Calculated properties

Task: estimate the LAK on r2SCAN geometries result for an O atom (bonded to 1 In and 2 Ga; 2.85 Å from the defect) at an O vacancy (charge 0; the missing O was bonded to 1 In, 1 Ga and 1 Zn; nearest metals Ga at 1.4 Å, In at 1.8 Å, Zn at 2.0 Å, In at 3.6 Å and In at 3.8 Å) in amorphous In-Ga-Zn oxide (In:Ga:Zn = 2:1:1) (remark: such values missed their lab check; a learned potential made the glass).
Answer: quadrupole coupling C_Q of ¹⁷O 4.56 MHz

Q: What does HSE06 give for F$_\text{i}$ migration in c-boron arsenide (path: the lowest for long-range travel, charge -1) (remark: a rival form or path lies close; not checked against measurements)?
A: The lowest principal value of the saddle's elastic dipole less the ground state's orientation average (positive if it expands the crystal) is -11.3 eV, the middle principal value of the saddle's elastic dipole less the ground state's orientation average (positive if it expands the crystal) is 0.0 eV and the highest principal value of the saddle's elastic dipole less the ground state's orientation average (positive if it expands the crystal) is 20.6 eV.